| compound | symmetry | system | functional | surface formation energy [J/m^2] |
|---|---|---|---|---|
| W-Co-Pt compound W2CoPt | I4/mmm, No. 139 | (100) face, 5.6 Å thick | MACE-MPA-0 (machine-learned potential) | 2.93 |
| Fe-Al compound Fe2Al | I4_1/amd, No. 141 | (001) face, 16.7 Å thick | r2SCAN | 1.83 |